DFT results

| compound | symmetry | theory | λ at the reflectance dip [nm] | reflectance at the dip [%] |
|---|---|---|---|---|
| ZrCoB₄ | Pbam, #55 | DFT-r2SCAN | 500 | 40 |
| Pt₆Zn₈Ga | R3̄, #148 | DFT-r2SCAN | 530 | 54 |
| YCuGa | P6̄m2, #187 | DFT-r2SCAN | 410 | 29 |
| Ti₂FeCo | P4/mmm, #123 | DFT-r2SCAN | 460 | 50 |
| MnFe₄Ru | F4̄3m, #216 | DFT-r2SCAN | 690 | 55 |
| Ba₂Ge₂Si | C2/m, #12 | DFT-r2SCAN | 550 | 38 |
| ZrNbSe₄ | P2/m, #10 | r2SCAN+rVV10 | 430 | 23 |
| HfNb₂Ga₄ | I4/mmm, #139 | DFT-r2SCAN | 540 | 45 |
| Y₃Zr₂NbN₆ | C2/m, #12 | DFT-r2SCAN | 400 | 13 |
| NbWPd₆ | Pmm2, #25 | DFT-r2SCAN | 620 | 57 |
| LaNiPdSn₂ | P4/nmm, #129 | DFT-r2SCAN | 430 | 36 |
| CaCePt₂As₂ | P3̄m1, #164 | DFT-r2SCAN | 440 | 33 |
| Ni₄Al₃Si | R3, #146 | DFT-r2SCAN | 650 | 44 |
| PrNiZn | P-62m | DFT-r2SCAN | 640 | 53 |
| Co₂FeGe | P4/mmm, #123 | DFT-r2SCAN | 420 | 50 |
| Nb₆MoRu₅ | Immm, #71 | DFT-r2SCAN | 730 | 56 |
| Ti₄GaC₂Se | P6̄m2, #187 | DFT-r2SCAN | 420 | 39 |
| ScZr₅Ru₆ | Cmmm, #65 | DFT-r2SCAN | 480 | 47 |
| KCuTeSe3 | P21/m | r2SCAN+rVV10 | 470 | 41 |
| Mo5Sb4 | I4/m | DFT-r2SCAN | 690 | 46 |
| LaNiRuAs₂ | P4/nmm, #129 | DFT-r2SCAN | 570 | 44 |
| Na₂Tl | C222₁, #20 | DFT-r2SCAN | 740 | 64 |
| WRu3 | I4/mmm | DFT-r2SCAN | 450 | 64 |
| Sc₄Rh₃Al | P4/mmm, #123 | DFT-r2SCAN | 510 | 30 |